Simulation summary

Compound; Case; Theory; Remark; Energy relative to 1 perovskite SrHfO3 + 1 rock-salt SrO [meV per formula unit]
Ruddlesden-Popper phase Sr2HfO4; under stress-free conditions; LDA; not checked against measurements; 112.2